CuPt-ordered GaAlAs2 (space group R3m) by the study of doping limits (r2SCAN, against HSE06's band edges) → n-type doping limit below the conduction-band bottom -0.34 eV, p-type doping limit above the valence-band top -0.51 eV, lower doping limit -0.51 eV